First-principles data

r²SCAN+SOC predicts that BiPd$_{2}$Sr (R$\bar{3}$m, No. 166) (remark: doubtful) has an electronic DOS in a window of about ±0.4 eV centered on the Fermi energy of 0.459 states/eV per atom.
GGA-PBEsol predicts that $\mathrm{Ag_{Mg}}$ (site 1 of 3) in Ga$_{3}$Mg$_{3}$Zr$_{2}$ (Pmmm, No. 47) (1 in 12) has an electronic DOS in a window of about ±0.4 eV centered on the Fermi energy of 0.350 states/eV per atom.
GFN1-xTB (tight binding) predicts that $\mathrm{Zr_{Ti}}$ (site 1 of 2) in NbS$_{8}$SnTi$_{2}$ (C2, No. 5) (1 in 8) (remark: doubtful: it relaxed to a cell whose proportions differ from the given one's by over 8%) has an electronic DOS in a window of about ±0.4 eV centered on the Fermi energy of 0.748 states/eV per atom.
HSE03 gives the FeGaHfIr(110) surface (F$\bar{4}$3m, No. 216) (8.7 Å film) (remark: doubtful: this k-mesh is coarse for a metal) a workfunction of 4.4 eV.